compound & case & functional & remark & result \\
\hline
Al$_2$O$_3$ (amorphous, 7.2 surface OH per nm²) & O atom (in CH2O; bonded to C, and to Al of the surface) of reacted HCHO (turned into CH3O2 (with OH from the slab, on Al)), areal coverage of 0.90 per square nanometer & PBEsol ΔSCF on r²SCAN+rVV10 geometries & not checked against measurements; one small patch, and a learned potential made the glass; the surface is metastable, as it has a lower form; other products may be lower & core-level O 1s binding-energy shift (relative to O bonded to C in gaseous HCHO) -3.23 eV \\
amorphous InGaZnO$_4$ quenched at 270 K/ps & O atom (of those within 4 Å) whose 1s level changes most at an O vacancy (charge +2) & HSE06 ΔSCF on r²SCAN geometries & not checked against measurements; a learned potential made the glass; without the cell's charged background, about 0.2 eV higher per unit of positive charge; some sites aren't minima in HSE06; some sites include a lasting rearrangement of the glass & core-level O 1s binding-energy shift (relative to its element's mean in the defect-free film, mean over the 5 sites where it's bonded to 1 In, 1 Ga and 2 Zn) 0.64 eV \\
amorphous In2O3 & O atom (of a hydroxyl; neighbours In at 2.14 Å (which has 6 O), In at 2.17 Å (6 O), In at 2.20 Å (5 O); H at 1.044 Å; 1.04 Å from the defect) at interstitial H (charge +1; as a hydroxyl; nearest metals In at 2.5 Å, In at 2.6 Å, In at 2.7 Å, In at 2.7 Å and In at 2.7 Å) & LAK ΔSCF on r²SCAN geometries & a learned potential made the glass; without the cell's charged background, about 0.2 eV higher per unit of positive charge & core-level O 1s binding-energy shift (relative to its element's mean in the defect-free film) 1.12 eV \\
indium zinc oxide (amorphous, 1 In per 3 Zn) & O atom (of a hydroxyl; neighbours Zn at 1.99 Å (which has 4 O), Zn at 2.01 Å (4 O), Zn at 2.02 Å (4 O); H at 0.995 Å; 1.0 Å from the defect) at interstitial H (charge +1; as a hydroxyl; nearest metals Zn at 2.5 Å, Zn at 2.5 Å, Zn at 2.5 Å, Zn at 2.6 Å and Zn at 2.7 Å) & r²SCAN ΔSCF & a learned potential made the glass; without the cell's charged background, about 0.2 eV higher per unit of positive charge & core-level O 1s binding-energy shift (relative to its element's mean in the defect-free film) 1.68 eV \\
amorphous In-Ga-Zn oxide (In:Ga:Zn = 5:1:6) & O atom (neighbours Zn at 1.93 Å (which has 4 O), Zn at 1.96 Å (4 O), In at 2.09 Å (6 O)), defect-free, quenched sample 3 & LAK ΔSCF on r²SCAN geometries & not checked against measurements; a learned potential made the glass & core-level O 1s binding-energy shift (relative to its element's mean in the defect-free film) -0.74 eV \\
Mo(110)-(2×1) with 0.5 ML of O in threefold hollow sites & O atom (bonded to H, and to 3 Mo of the surface) of intact adsorbed OH, areal coverage of 0.89 per square nanometer & r²SCAN ΔSCF on r²SCAN+rVV10 geometries & not checked against measurements & core-level O 1s binding-energy shift (relative to O bonded to 2 H in gaseous H2O, after adding the adsorbate-free surface's work function) -2.69 eV; initial-state part of the O 1s shift (relative to O bonded to 2 H in gaseous H2O, after adding the adsorbate-free surface's work function) 2.18 eV; final-state (screening) part of the O 1s shift (relative to O bonded to 2 H in gaseous H2O, after adding the adsorbate-free surface's work function) -4.87 eV \\
amorphous HfO$_2$/amorphous SiO$_2$ stack sandwiched between TiN(001) electrodes with 1.7 additional oxygen atoms/nm² & mean line of the regular O atoms 3 to 5.5 Å from the metal in the amorphous SiO2 in a stack & LAK ΔSCF on r²SCAN geometries & one small model of the interface; the shift's zero is unsure by a few tenths of an eV; includes this model's interface dipole & core-level O 1s binding-energy shift (relative to the mean line 3 to 5.5 Å from the metal in the amorphous HfO2) 1.36 eV \\
non-crystalline In–Ga–Zn oxide with [In]:[Ga]:[Zn] = 5:1:3 & O atom (neighbours Zn at 1.89 Å (which has 4 O), Zn at 1.98 Å (4 O), In at 2.08 Å (6 O), In at 2.32 Å (6 O)), sample 3, generated by quenching, no defect introduced & LAK ΔSCF on r²SCAN geometries & not checked against measurements; a learned potential made the glass & core-level O 1s binding-energy shift (relative to its element's mean in the defect-free film) -0.17 eV \\